With HSE06, we obtain for MgMnIn4Se8 (R3m) (remark: not the ground state) a largest atomic spin magnetic moment of 4.585 Bohr magnetons. Calculations on AuMnSe4 (P2/m, no. 10) with HSE06 yield a largest atomic spin magnetic moment of 3.797 Bohr magnetons. Calculations on Ni substituting for Co (NiCo) (3-fold site) in B6Co21Mn2 (Fm-3m, no. 225) (1 in 21) with HSE06 yield a largest atomic spin magnetic moment of 3.983 Bohr magnetons. With HSE12, we obtain for the Bi2Fe (101) surface (I4/mcm, no. 140) (10.9 Å film) (remark: doubtful: the result may have an error that comes from the set-up or the analysis) a largest atomic spin magnetic moment of 3.171 Bohr magnetons.